Simulation summary

r2SCAN+rVV10 run on a single Ir adatom on Ir(111) with Mo in a quarter of its top layer (remark: the added element's arrangement is assumed) finished: shortest distance to an Ir atom at the transition state of the lowest-barrier hop = 2.40 Å, vertical distance above the clean surface's outermost atom at the saddle of the minimum-barrier hop = 1.92 Å, net Bader charge at the saddle point of the lowest-energy hopping path = -0.16 e, abs(ms) of the adatom from Hirshfeld partitioning, saddle point of the lowest-barrier hop = 1.22 μB